With r²SCAN+rVV10, we obtain for the reaction Hf-O + NH3 → Hf-NH2 + H-O of one molecule with one Hf-O bond in La2Hf2O7 (amorphous) (at one 1.99 Å bond picked for a low product, with the attacked Hf bonded to 5 O, and the leaving O to 2 Hf and 2 La at angles of 95°, 124° and 127° to the bond, before the molecule comes) (remark: a learned potential made the glass) a Bader charge of the attacked Hf of 2.53 e and a Bader charge of the leaving O of -1.37 e.
Calculations on an In atom (bonded to 6 O; 3.70 Å from the defect) at an O vacancy holding one H (charge -1; as H on metal; the missing O was bonded to 3 In and 1 Zn; nearest metals In at 2.1 Å, In at 2.1 Å, Zn at 2.2 Å, In at 2.6 Å and Zn at 3.7 Å) in a-In–Ga–Zn–O with cation ratio In:Ga:Zn = 10:1:1 with LAK on r²SCAN geometries (remark: such values missed their lab check, which had only other elements; a learned potential made the glass; it may ionize in a larger cell; metals trap two of the electrons, and in HSE06 such forms are almost never as stable as charge +1) yield a quadrupole coupling C_Q of ¹¹⁵In of -99 MHz.
Calculations on a Zn atom (with a share of the trapped electrons; neighbours O at 1.92, 1.98 and 2.34 Å; nearest metal Zn at 2.51 Å; 1.62 Å from the defect) at an O vacancy (charge 0; the missing O was bonded to 2 In and 2 Zn; nearest metals Zn at 1.5 Å, Zn at 1.6 Å, In at 2.3 Å, In at 2.6 Å and Zn at 2.9 Å) in amorphous In-Zn-O with In:Zn = 1:2 with r2SCAN meta-GGA (remark: such values missed their lab check; a learned potential made the glass) yield a quadrupole coupling C_Q of ⁶⁷Zn of 32.3 MHz and a field-gradient asymmetry η of 0.36.
With harmonic transition-state theory on optB88-vdW//rev-vdW-DF2, we obtain for the elementary step RuF5* → RuF4* + F* on C2H5-covered Ru(0001) with 4.9 preadsorbed C2H5 per nm² (1.02 nm² surface supercell) (remark: the same calculation in rev-vdW-DF2 missed its lab check on clean surfaces' barriers; the layer rearranges into a higher form than its reference, and a lower one may exist; the layer has a lower arrangement that the search missed; the search may have missed a lower arrangement of the layer; may be too fast, as any rise to the separated fragments isn't counted; further bonds break past the saddle) a log10 of the forward rate constant in s⁻¹ (200 °C) of 10.8, a log10 of the forward rate constant in s⁻¹ (300 °C) of 11.3 and a log10 of the forward rate constant in s⁻¹ (400 °C) of 11.6.
With binary-encounter-Bethe (BEB) theory on Hartree-Fock orbitals with an ωB97M-V threshold, we obtain for gaseous VO(OH)2 (name: dihydroxooxovanadium) (remark: not checked against measurements; its ionization threshold is unsure) an electron-impact ionization rate coefficient (Maxwellian electrons, kT = 2 eV) of 8.2e-17 m³/s, an electron-impact ionization rate coefficient (Maxwellian electrons, kT = 3 eV) of 8e-16 m³/s and an electron-impact ionization rate coefficient (Maxwellian electrons, kT = 5 eV) of 6.4e-15 m³/s.
With r2SCAN meta-GGA, we obtain for Cd on Sc's site in ScAl7N8 [Cm] (an ordered alloy) a distance from the Cd atom to its nearest neighbour, N (charge 0) of 2.12 Å and a displacement of the Cd atom from the lattice site (charge 0) of 0.11 Å.
With r2SCAN meta-GGA, we obtain for AlSb (F-43m) with O on 3.12% of the Sb sites (5.4×10²⁰ cm⁻³) (periodic array of neutral dopants, at the undoped r2SCAN+rVV10 lattice, a competing form, site symmetry -43m) (remark: not checked against measurements) an energy relative to the preferred form with site symmetry 3m of 0.65 eV, a mean nearest-neighbor distance of O of 2.129 Å and a displacement of O from the lattice site of 0.00 Å.
With PBEsol ΔSCF on r²SCAN geometries, we obtain for an Al atom (bonded to 5 O at 1.81 to 1.94 Å; bonded to the added O; 2.6 Å into the amorphous Al2O3 from the electrode's outer plane) at interstitial O (1.1 Å outside the electrode's outer plane) in a stack of amorphous Al2O3 layer between (110)-oriented molybdenum electrodes with an additional 6.2 oxygen atoms per square nanometre (remark: atoms' shifts narrowly missed their lab check; one small model of the interface; the stack has a lower, rebuilt form; the frozen core made Al's shifts 12% off in test molecules) a core-level Al 2p binding-energy shift (relative to the same atom without the defect) of 0.00 eV, an initial-state part of the Al 2p shift (relative to the same atom without the defect) of 0.09 eV and a final-state (screening) part of the Al 2p shift (relative to the same atom without the defect) of -0.09 eV.
With rev-vdW-DF2, we obtain for Rh(hfac)(CO)2 adsorbed on Rh(111) precovered with 10.2 Si per nm² (1.57 nm² cell, hfac: hexafluoroacetylacetonate) (remark: this method missed its lab check on clean surfaces; the surface itself rearranges; it binds differently on the clean surface) a change in adsorption energy from the clean surface (positive if weaker) of 0.40 eV.
With HSE06-D3(BJ)//r²SCAN+rVV10, we obtain for the reaction O-AlMe(OH)* + H2O → O-Al(OH)2* + CH4 (co-reactant's ligand exchange; following O-H* + AlMe3 → O-AlMe2* + CH4 and then O-AlMe2* + H2O → O-AlMe(OH)* + CH4; the grafted Al is bonded to one O and one OH of the surface) on α-cristobalite SiO2(101) with 4.9 single silanols per nm² (1.63 nm² cell) (remark: not checked against measurements; includes a rearrangement of the surface) an adsorption energy before reaction (negative if bound) of -1.08 eV.
Calculations on Co at the La position in hexagonal La2O3 (charge -1, spin 3/2, about C3v symmetry, nucleus: O with 1 Co at 2.08 Å and 4 La at 2.33 to 3.24 Å, 2.08 Å from the atom with the most spin) with HSE06 hybrid DFT yield an isotropic ¹⁷O hyperfine coupling a of -11.3 MHz, an axial ¹⁷O hyperfine coupling b (A∥ = a + 2b) of -2.83 MHz, a quadrupole coupling eQVzz/h of ¹⁷O of -2.66 MHz, a field-gradient asymmetry η of 0.00, a net spin on the atom (in its Voronoi cell) of 0.055 electrons and a net s spin on the atom (in its PAW sphere) of 0.004 electrons.
With dielectric-dependent range-separated hybrid r²SCAN, we obtain for a single Ti adatom on a free-standing 2H-WS2 monolayer biaxially strained by −2% (compressive) (remark: the same atoms are lower as another defect; such values missed their lab check) a transition level above valence band (+1/0) of 1.84 eV, a transition level below conduction band (+1/0) of 1.28 eV, a transition level relative to the vacuum level (+1/0) of -4.51 eV, a transition level above valence band (0/-1) of 2.87 eV, a transition level below conduction band (0/-1) of 0.26 eV and a transition level relative to the vacuum level (0/-1) of -3.49 eV.
With ωB97X-D3(BJ), we obtain for the reactant complex of the gas-phase protolysis MoH2Cp2 + HBr → MoHCp2Br + H2 (singlet) a Mo-H distance (bond that the reaction breaks) of 1.68 Å, a Mo-H Mayer bond order (bond that the reaction breaks) of 0.81, a H-Br distance (bond that the reaction breaks) of 1.47 Å, a H-Br Mayer bond order (bond that the reaction breaks) of 0.86, a Mo-Br distance (bond that the reaction forms) of 4.02 Å and a Mo-Br Mayer bond order (bond that the reaction forms) of 0.05.
Calculations on Sn on Hf's site next to Ta on Hf's site in monoclinic HfO2 [P21/c] (charge 0, spin 1/2, about C1 symmetry, nucleus: O with 2 Hf at 2.03 to 2.10 Å and 1 Sn at 2.05 Å, 2.05 Å from the atom with the most spin) with HSE06 hybrid DFT (remark: this charge is never the stable one) yield an isotropic ¹⁷O hyperfine coupling a of -61.0 MHz, an axial ¹⁷O hyperfine coupling b (A∥ = a + 2b) of -8.93 MHz, a quadrupole coupling eQVzz/h of ¹⁷O of -2.43 MHz, a field-gradient asymmetry η of 0.65, a net spin on the atom (in its Voronoi cell) of 0.056 electrons and a net s spin on the atom (in its PAW sphere) of 0.007 electrons.
Calculations on an O atom (bonded to 2 In and 1 Ga; 3.95 Å from the defect) at interstitial H (charge +1; as a hydroxyl; nearest metals Ga at 2.4 Å, In at 2.6 Å, In at 2.6 Å, In at 2.7 Å and In at 2.9 Å) in amorphous In-Ga-O with In:Ga = 1:1 with HSE06 on r²SCAN geometries (remark: such values missed their lab check; a learned potential made the glass; the sign means little, as η is near 1) yield a quadrupole coupling C_Q of ¹⁷O of 2.69 MHz.
With optB88-vdW//rev-vdW-DF2, we obtain for the reaction Ni(EtCp)* → Ni* + (EtCp)* on Ni/Si-terminated NiSi(010) (axes b < a < c) (remark: this method puts whole depositions too far uphill) a reaction energy (each species adsorbed separately) of -0.29 eV.
Calculations on adsorption system of CF2 on hydroxylated ZrO2(001) (monoclinic phase), 7.5 bridging OH nm^-2 (coverage 0.93 per nm², reacted: split into CF (on O and Zr) and F (on Zr), 1 C-F bond opened) with rev-vdW-DF2//r²SCAN+rVV10 (remark: not checked against measurements; other products may be lower) yield a reactive adsorption energy from the gas (negative if exothermic) of -2.66 eV.
Calculations on a surface Al atom (bonded to 9 Al, and to W of the adsorbate; level with the adsorbate-free surface's top heavy atom; one of 2 alike) beside the adsorbed product of the step WCl5 → WCl4* + Cl* on clean Al(111) surface (adsorption density 0.91 nm⁻²) with RPBE ΔSCF on r²SCAN+rVV10 geometries (remark: its lab check passed, but had no case like this; the product may have lower forms) yield a core-level Al 2p3/2 binding energy (from the Fermi level, calibrated to one measured line) of 72.51 eV and a core-level Al 2p3/2 binding-energy shift (relative to the substrate's own line) of -0.14 eV.
Calculations on a Pca2_1 Hf0.5Zr0.5O2(001) ferroelectric capacitor with RuAl(110) top and bottom electrodes in short circuit (8 cation planes thick, ordered alloy, CsCl-type RuAl strained to fit the film, abrupt single-domain model, polarization counted from cubic fluorite, with 1/2 F added for each outermost cation at its top interface, at the bottom electrode) with TASK on r²SCAN+rVV10 geometries (remark: the same calculation in r2SCAN+rVV10 missed its lab check; includes any change in the interface's bonding) yield a change in the electron barrier on polarization switching (pointing away from the electrode minus toward it) of -0.03 eV.
Calculations on (Gd, Ta) co-doped rutile TiO2 with 1 Gd and 1 Ta on Ti sites in 16 formula units (lowest in energy of the arrangements tried, relaxed to σ_ij = 0, Cm space group, indexed on the ideal rutile cell with a ≤ b) with PBEsol on r²SCAN+rVV10 geometries (remark: not checked against measurements; the rutile cell can't hold a distortion that may lower it) yield a mean Born effective charge of Ta along a of 7.40 e, a mean Born effective charge of Ta along b of 7.40 e, a mean Born effective charge of Ta along c of 8.56 e, a mean Born effective charge of O along a of -3.04 e, a mean Born effective charge of O along b of -3.04 e and a mean Born effective charge of O along c of -3.61 e.
With HSE06 at r²SCAN's lattice, we obtain for a pair made of Al at the Y position and F at the O position in cubic Y2O3 (charge -1, C1 symmetry, local vibrational mode: the 2nd highest of 2) (remark: its lab check passed, but had no case like this; the structure may be metastable in r2SCAN; may lie within the host's longitudinal optical band) a harmonic wavenumber of 648 cm-1.
Calculations on a Si atom (bonded to 3 O at 1.71 Å and 1 Hf at 3.13 Å; 1.3 Å from the defect's centre; 1.6 Å into the amorphous SiO2 from the Si/SiO2 interface at the channel's upper face) at an O vacancy (charge 0; 2.2 Å into the amorphous SiO2 from the SiO2/HfO2 interface nearest the channel's upper face) in a stack of HfO2/SiO2/Si(110) with r²SCAN ΔSCF on HSE06 geometries (remark: atoms' shifts narrowly missed their lab check; one small model of the interface; the frozen core made Si's shifts 12% too large in test molecules) yield a core-level Si 2p binding-energy shift (relative to the same atom without the defect) of -1.25 eV.
With r2SCAN meta-GGA, we obtain for interstitial H near the interface of SiO2 on relaxed Si0.25Ge0.75(001) (depth 8.6 Å in Si0.25Ge0.75 from interface 1, 1 Ge + 1 Si neighbours for q = +1, 1 Si for q = -1) (remark: one site in one model; the same calculation in HSE06 missed its lab check) a transition level above valence band of Si0.25Ge0.75 (+1/-1) of 0.17 eV.
With r²SCAN+rVV10, we obtain for In2SSe (GaSe structure) bilayer, layers ordered S-In-In-Se then Se-In-In-S going up, under AbbA BccB → AbbA CaaC sliding (stacking written from the bottom layer up, anion sites capitalized) (remark: not checked against measurements) an energy of a shear domain wall (Frenkel-Kontorova model) of 0.629 eV/nm, an energy of a tensile domain wall (Frenkel-Kontorova model) of 1.061 eV/nm and a width of a tensile domain wall (Frenkel-Kontorova model) of 6.38 nm.